DFT results

MoRu₂Cu in P4/mmm was studied in PET-OMat-S (machine-learned potential), where its bulk modulus equals 241 GPa.

V₅Pd in Cmmm (uniaxial [001] strain of -2.25%) was studied in PBEsol, where its lowest optical phonon at the zone centre (negative if imaginary) equals 135.9 cm⁻¹.

Sr4SeTe3 in Cmmm (on the lattice of Ba4SeTe3) was studied in HSE06, where its theoretical smallest direct gap equals 2.821 eV.

MgY₄Ga₃ in P4/mmm was studied in PET-OMat-S (machine-learned potential), where its shear modulus (Hill average) equals 23.75 GPa, its Young's modulus (Hill average) equals 62.52 GPa, its elastic constant C11 equals 110.8 GPa, its elastic constant C12 equals 7.75 GPa, its elastic constant C13 equals 52.48 GPa and its elastic constant C33 equals 63.63 GPa.